Crystal, Space group, System, Functional, Remark, Result
a shorted capacitor of wurtzite Al0.67Sc0.33N (0001) between Ti-ended TiN(111) electrodes, -, "8 cation planes thick, ordered alloy with zigzag chains of the rarer cation, rock-salt TiN strained to fit the film, single domain, with Si in place of all the outermost cations at its top interface, at the top electrode", PBEsol on r2SCAN+rVV10 geometries, "the same calculation in r2SCAN+rVV10 missed its lab check; the electrode is strained by up to 5.6%; an interface reacted; carriers spilled into the film in r2SCAN+rVV10, so barriers and fields reflect a pinned band edge, not the interface; includes any change in the interface's bonding", change in the electron barrier on polarization switching (pointing away from the electrode minus toward it) -2.04 eV
Y2O3 glass, -, "one Ar atom, at the bottleneck of one simulation cell, centered 1.69 Å from the nearest atom of the unperturbed glass, shortest guest–host contact Ar···O 2.68 Å", transition-state theory on r2SCAN+rVV10, "not checked against measurements; a learned potential made the glass; bonds of the glass change; what the saddle joins is unconfirmed; a lower path may be missing; the top is approximate, as no saddle converged; uncertain by an order of magnitude or more; a real film may be far more permeable", "log10 of the permeability in mol/(m s Pa) (that cell's, dilute gas, 25 °C) -80.3; log10 of the permeability in mol/(m s Pa) (that cell's, dilute gas, 200 °C) -55.9; log10 of the permeability in mol/(m s Pa) (that cell's, dilute gas, 400 °C) -43.6"
Ga interstitial near the amorphous Al2O3/amorphous InGaZn4O7 interface, -, "4.6 Å into the amorphous Al2O3 from interface 2, bonded to 4 O at charge +3, bonded to 1 O at charge +1, Fermi level at the VBM of amorphous InGaZn4O7, against α-Ga", HSE06, one site in one model; includes a wider rearrangement of the stack; the defect moves or rebonds away from this site; not converged with the cell's size; its depth differs with its charge; a hybrid's energy for a metal is a doubtful reference; not checked against measurements, formation energy (charge +3) -8.73 eV
substitutional Al on an Ga site with added F near the amorphous HfO2/amorphous InGaZnO4 interface, -, 1.0 angstroms inside the InGaZnO4 (amorphous) from interface 1, HSE06, one site in one model; not checked against measurements, binding energy (positive if bound) relative to interstitial F 5.0 Å into the amorphous InGaZnO4 (Fermi level at the CBM of amorphous InGaZnO4) -0.37 eV
"cation-anion co-doped m-HfO2 (P21/c), Al on 6.25% of cation sites, H on 3.12% of anion sites", -, "σ = 0, single SQS configuration, Hf30Al2O62H2", r2SCAN, not checked against measurements, mean optical permittivity 4.49
clean aluminum (111) surface, -, "ordered monolayer of the carboxylic acid C8H8O2 (R-COOH → RCOO* + ½ H2, R = benzyl), molecular coverage 3.63 nm⁻², 1 per periodic cell", rev-vdW-DF2, this kind of calculation missed its lab check; such tilts were far too large, tilt of the tails from the surface normal 69 degrees
BN, F-43m, "vacancy of N next to interstitial H, charge +1, spin 1/2, about C3v symmetry, nucleus: B with 4 N at 1.56 Å, 3.12 Å from the atom with the most spin, mean of 3 alike", PBEsol on HSE06 geometries, -, isotropic ¹¹B hyperfine coupling a 5.37 MHz; axial ¹¹B hyperfine coupling b (A∥ = a + 2b) 0.66 MHz; quadrupole coupling eQVzz/h of ¹¹B 0.19 MHz; net spin on the atom (in its Voronoi cell) 0.006 electrons
α-quartz SiO2, P3221, "vacancy of Si next to interstitial H, net spin 1 μB at charge 0 and 0 μB at charge -1, in a metastable form at charge 0 and -1", HSE06, such values missed their lab check, "relaxation energy (charge 0, from the geometry of charge -1) 1.51 eV; Huang Rhys factor (charge 0, from the geometry of charge -1) 40; effective phonon energy (charge 0, along the 0/-1 configuration coordinate) 32 meV; relaxation energy (charge -1, from the geometry of charge 0) 1.58 eV; Huang Rhys factor (charge -1, from the geometry of charge 0) 37; effective phonon energy (charge -1, along the 0/-1 configuration coordinate) 36 meV"
V_N–O complex near the Si3N4/polar Al0.25Ga0.75N interface, -, "3.9 Å from interface 1 on the Al0.25Ga0.75N side, metal-face Al0.25Ga0.75N(0001) in contact with Si3N4", r2SCAN, one site in one model; not checked against measurements, "passivation reaction energy (negative if exothermic) exchanging atoms with O2 molecules (Fermi level at mid-gap of Al0.25Ga0.75N) -5.31 eV; passivation reaction energy (negative if exothermic) from H2O, releasing H2 (Fermi level at mid-gap of Al0.25Ga0.75N) -2.82 eV"
clean copper (100) surface, -, "ordered monolayer of the alkyne C8H6 (R-C≡CH → RCC* + ½ H2, R = phenyl), molecular coverage 4.51 nm⁻², 2 per periodic cell", BEEF-vdW on rev-vdW-DF2 geometries, this kind of calculation missed its lab check; such changes were mostly too negative, change in work function on coating -1.44 eV
single indium vacancy near the interface of fully strained In0.5Ga0.5As on (001)-oriented InP, -, "3.7 Å into the InP from interface 1, at a site bonded to 4 P, Fermi level at the VBM of In0.5Ga0.5As, against tetragonal In", HISS, one site in one model; a hybrid's energy for a metal is a doubtful reference; not checked against measurements, formation energy (charge -2) 5.74 eV; formation energy (charge -3) 6.49 eV
a free-standing (101) film of 6 cation layers cut from tetragonal (P42/nmc) HfO2, -, "indexed on a 3.6 × 3.6 × 5.2 Å cell, with 2 H2O taken up on each face, doped with 2 N for O and 1 O vacancy per 45 Å² cell, dopants in the outermost cation layer at the face with the lower vacuum level before doping", r2SCAN on r2SCAN+rVV10 geometries, not checked against measurements; the doped film is only metastable; sensitive to the arrangement of H, change on doping in the vacuum-level step (face with the higher vacuum level before doping minus face with the lower vacuum level before doping) 0.36 eV
hydroxylated α-Al2O3(0001) (15.3 bridging OH/nm²), -, "band of the O-H stretch of weakly hydrogen-bonded OH bonded to two Al (the higher in wavenumber of 2 such; 2 modes per cell) at the reacting site after the step Ru(chd)(CO)3 → Ru(chd)(CO)2* + CO (chd = 1,3-cyclohexadiene), cell area 1.4 nm²", PBEsol, the product may have lower forms, mean length of the stretching bonds 0.970 Å
rutile tin dioxide, "P4_2/mnm, #136", "Os_Sn center, total spin moment of 0 μB in the +2 charge state and 1 μB in the +1 charge state, with a metastable structure in the +1 charge state", DD-r2SCAN, a lower electronic state was found, transition level above valence band (+2/+1) 1.44 eV; transition level below conduction band (+2/+1) 2.55 eV
unsupported (101) nanosheet comprising 6 cationic layers of t-ZrO2 (P42/nmc), -, "3.6 × 3.6 × 5.2 Å cell setting, bare surfaces, 1 Zr replaced by Zn in the 2nd cation layer and 1 O removed from the slab per 45 Å² cell", r2SCAN+rVV10, this method missed its lab check; the doped film is only metastable with the dopants in the middle; includes a rearrangement of a face with the dopants in the middle, segregation energy from the film's middle (negative if favorable) -1.097 eV per Zn
"indium-doped ZrO2 in the polar Pca2_1 phase, In on 6.25% of cation sites with compensating V_O on 1.56% of O sites", -, "in-plane lattice fixed to the polar phase's (001) plane at +2% biaxial strain, most stable orientation of this phase, one Zr30In2O63 special quasirandom structure", PBEsol, not checked against measurements, shortest edge of the pseudocubic cell 4.998 Å; middle edge of the pseudocubic cell 5.161 Å; longest edge of the pseudocubic cell 5.362 Å
m-zirconia, -, "Ga_Zr-Nb_Zr, most stable configuration of each charge state", HSE06, the pair may not be bound; the supercell may bias an open shell's anisotropy; not checked against measurements, "slope of the formation energy with tensile biaxial strain in the (001) plane (charge -2, Fermi level at the valence band top) 12 meV/%; slope of the formation energy with tensile strain under uniaxial stress along [100] (charge -2, Fermi level at the valence band top) -56 meV/%"
pristine W(211), -, "recoil ejection of W from the surface, primary knock-on atom: outermost W with 8 W–W bonds to the surface, 10.59 eV along the outward normal, 0.98 nm² simulation cell, 0 K, one trajectory", r2SCAN molecular dynamics, -, magnetic moment within the W's atomic spheres (at 16.35 fs) 0.40 μB; magnetic moment within the W's atomic spheres (at 35.12 fs) 1.98 μB; magnetic moment within the W's atomic spheres (at 53.43 fs) 3.16 μB; magnetic moment within the W's atomic spheres (at 79.5 fs) 3.82 μB; magnetic moment within the W's atomic spheres (at 111.63 fs) 4.18 μB; magnetic moment within the W's atomic spheres (at 147.63 fs) 4.35 μB
bixbyite scandium oxide, -, C_i center, HSE06, this charge state isn't settled, "distance from the C atom to its nearest neighbour, O (charge -1) 1.34 Å; distance from the C atom to its nearest neighbour, O (charge -2) 1.41 Å"
zinc-blende InP, F-43m, "N on P's site next to P on In's site, charge +1, spin 1/2, about C3v symmetry, nucleus: P with 1 P at 2.26 Å and 3 In at 2.61 to 2.65 Å, 4.57 Å from the atom with the most spin, mean of 3 alike", PBEsol on HSE06 geometries, this charge is never the stable one, net spin on the atom (in its Voronoi cell) 0.022 electrons
amorphous In-Ga-Zn-O (In:Ga:Zn = 1:3:2), -, "O atom (of a hydroxyl; neighbours Ga at 2.01 Å (which has 5 O), Zn at 2.14 Å (4 O), In at 2.33 Å (6 O); H at 0.985 Å; 0.98 Å from the defect) at interstitial H (charge +1; as a hydroxyl; nearest metals Ga at 2.5 Å, Zn at 2.7 Å, In at 2.8 Å, Ga at 3.4 Å and Ga at 3.4 Å)", r2SCAN with a full core hole, such values missed their lab check; a learned potential made the glass, shift of the onset of the O K-edge absorption (relative to the same atom without the defect) 1.70 eV; shift of the centroid of the O K-edge absorption (relative to the same atom without the defect) 0.66 eV
the gas-phase ligand exchange Sn(CH3)4 + SiH3N(CH3)2 → Sn(N(CH3)2)(CH3)3 + SiH3CH3, -, -, ωB97X-D3(BJ), -, Sn-C distance (reacting bond in the first reactant) 2.14 Å; Sn-C Mayer bond order (reacting bond in the first reactant) 1.02; Hirshfeld charge on the Sn in the first reactant 0.52 e; Si-N distance (reacting bond in the second reactant) 1.72 Å; Si-N Mayer bond order (reacting bond in the second reactant) 1.11; Hirshfeld charge on the Si in the second reactant 0.34 e
the reaction cyclo[CH2CH2CH2CH2CH2CH2CHCH]* → cyclo[CH2CH2CH2CHCH2CH2CHCH]* + H* on Rh(100), -, -, optB88-vdW//rev-vdW-DF2, not checked against measurements, reaction energy (each species adsorbed separately) 0.18 eV
zirconium nitride, "Fm-3m, #225", "Be_N center, chemical-potential range limited by precipitation of the pure elements or by vacancies forming spontaneously, without other compounds as competing phases", PBEsol on r2SCAN geometries, not checked against measurements, "solution energy (Zr-rich, Be from bulk Be) 1.67 eV; solution energy (N-rich, Be from bulk Be) 4.64 eV"
In_Si point defect close to the interface of amorphous SiO2 on amorphous InGaZnO4, -, "layer: amorphous SiO2, distance from interface 2: 0.3 Å, bonded atoms: 4 O", HSE06, one site in one model, "net spin moment (charge state 0) 1 μB; length of the In atom's shortest bond, to O (charge state 0) 1.943 Å; intrinsic atomic orbital (IAO) charge of the In atom (charge state 0) 1.31 e; largest Hirshfeld spin of one atom, on O (charge state 0) 0.79 μB"
formation of Pt(CH2)(CH3)(CO)2 and NH3 from Pt(CH3)2(CO)2 and NH2 via gas-phase abstraction, -, -, PBE0-D3(BJ)//ωB97X-D3(BJ), the same calculation in ωB97M-V missed its lab check on transition metals' reaction enthalpies, reaction enthalpy at 298 K -40.5 kJ/mol
amorphous indium-gallium oxide (1:1 In:Ga), -, "O atom (bonded to 1 In and 2 Ga; 3.24 Å from the defect) at interstitial H (charge -1; as H on metal; nearest metals Ga at 1.5 Å, In at 2.3 Å, Ga at 3.2 Å, In at 3.3 Å and Ga at 3.3 Å)", r2SCAN, "not checked against measurements; a learned potential made the glass; usually not the lowest form at this charge; without the cell's charged background, about 0.2 eV higher per unit of positive charge; with the core hole its sign may differ", initial-state O 1s binding-energy shift (relative to its element's mean in the defect-free film) 0.32 eV; initial-state O 1s binding-energy shift (relative to the same atom without the defect) -0.08 eV
CH3C(CH2)NC(CH3)NCH(CH2)CH2 adsorbed on the (100) facet of NiAl with Al as the terminating layer, -, -, rev-vdW-DF2, -, net Bader charge on the adsorbate -3.67 e; work function change on adsorption (one adsorbate per 1.49 nm²) -0.47 eV; highest harmonic wavenumber of the adsorbate 3090 cm-1
"substitutionally In-doped w-CdSe (P6_3mc), In on 6.25% of the Cd sites, 1.1×10²¹ cm⁻³", -, "neutral dopants in a periodic supercell, undoped r2SCAN+rVV10 lattice parameters", r2SCAN, the same calculation in HSE06 missed its lab check, change from spin-orbit coupling in the optical effective mass (undoped host with as many electrons in rigid bands) 0.0 %
the reaction Ru(cymene)(chd)* → Ru(cyclo[C(C(CH3)2)CHCHC(CH3)CHCH])(chd)* + H* on Ru(0001) precovered with 7.5 O per nm², -, "1.59 nm² cell, chd: 1,3-cyclohexadiene, cymene: p-cymene", r2SCAN+rVV10//rev-vdW-DF2, the same calculation in rev-vdW-DF2 missed its lab check on clean surfaces' barriers; any barrier to entering the layer is left out, energy of the transition state relative to the gas-phase reactant -0.76 eV
"anatase TiO2(001) fluorinated with 4.7 terminal F nm⁻², plus 1.6 HF nm⁻² adsorbed", -, 1.28 nm² surface cell, r2SCAN+rVV10, "a rebuilt layer, which a real surface needn't reach", mean Bader charge (added F bonded to 2 Ti) -0.72 e; mean F-Ti bond length (added F bonded to 2 Ti) 1.972 Å
AlN(10-10) with one NH2 adsorbed at each top-layer Al site and one H at each top-layer N site, -, "Al atom (in C2H8AlN2; bonded to N and C, and to 2 N of the surface) of the adsorbed product of the step N-AlEt2* + N2H4 → N-AlEt(NHNH2)* + C2H6 (earlier: AlEt3 monomer binds at N-H and loses Et as C2H6), adsorbed at a surface density of 1.08 × 10¹⁴ per cm²", HSE06 ΔSCF on r2SCAN+rVV10 geometries, "its lab check passed, but had no case like this; the product may have lower forms", core-level Al 2p3/2 binding-energy shift (relative to the substrate's own line) -0.21 eV